Calculated properties

Ti<sub>4</sub>ON<sub>4</sub> in No. 87 by a learned potential, quasi-harmonic to first order, on a structure that the potential relaxed and DFT didn't -> thermal expansion coefficient along the c axis at room temperature from a machine-learned potential 5.4 ppm/K
Hf<sub>2</sub>Si in No. 140 by a learned potential, quasi-harmonic to first order, on a structure that the potential relaxed and DFT didn't -> thermal expansion coefficient along the c axis at room temperature from a machine-learned potential 10.1 ppm/K